We ran r²SCAN+SOC on Nb1 Rh2 W5 [P-4m2, no. 115] and found that its density of states within about 0.2 eV of the Fermi energy is 1.083 states/eV per atom.
When Al1 N5 Sb4 [R3m, no. 160] (on the lattice of In4AlN5) is calculated with SCAN+rVV10, the density of states within about 0.2 eV of the Fermi energy is 0.317 states/eV per atom.
We ran WC on C2 In1 Sn1 Y6 [Fm-3m, no. 225] (on the lattice of Y6SnGeC2) and found that its density of states within about 0.2 eV of the Fermi energy is 0.300 states/eV per atom.
When Au5 Ni1 [Cmmm, no. 65] is calculated with r²SCAN-L, the density of states within about 0.2 eV of the Fermi energy is 0.437 states/eV per atom.
We ran DFT (PBEsol) on Mo4 Ti1 [R-3m, no. 166] and found that its density of states within about 0.2 eV of the Fermi energy is 0.536 states/eV per atom.
When Ag2 Sc1 Zn1 [P4mm, no. 99] (on the lattice of ScAuAg2) is calculated with DFT (PBEsol), the density of states within about 0.2 eV of the Fermi energy is 0.645 states/eV per atom, the ⟨vF⟩ is 3.925 10⁵ m/s, the direction-averaged ωp is 4.633 eV, the in-plane Drude plasma frequency is 4.499 eV, the Drude plasma energy ħω_p along the c axis is 4.891 eV and the ρ × λ (directional average) is 11.44 10⁻¹⁶ Ω m².
We ran optB88-vdW+U on Ca1 Cu1 O2 [P4/mmm, no. 123] and found that its density of states within about 0.2 eV of the Fermi energy is 0.173 states/eV per atom and its ⟨vF⟩ is 6.851 10⁵ m/s.
When NaCl-type HfC is calculated with DFT-LDA, the density of states within about 0.2 eV of the Fermi energy is 0.141 states/eV per atom.
We ran WC on hcp Fe [P63/mmc, no. 194] and found that its density of states within about 0.2 eV of the Fermi energy is 1.181 states/eV per atom and its ⟨vF⟩ is 3.678 10⁵ m/s.
When Ir5 Ni1 [P4/mmm, no. 123] (+2% biaxial strain in the (110) plane, other dimensions held) is calculated with r2SCAN meta-GGA, the density of states within about 0.2 eV of the Fermi energy is 1.040 states/eV per atom, the strain energy is 25.20 meV atom⁻¹ and the average in-plane stress (tensile positive) is 14.00 GPa.
We ran AM05 on V3 Zn1 [P4/mmm, no. 123] (on the lattice of V3Al) and found that its density of states within about 0.2 eV of the Fermi energy is 0.957 states/eV per atom and its ⟨vF⟩ is 2.613 10⁵ m/s.
We ran HSE12s on S4 Te2 Zr3 [P3m1, no. 156] (-1% biaxial strain in the (0001) plane) and found that its density of states within about 0.2 eV of the Fermi energy is 0.168 states/eV per atom.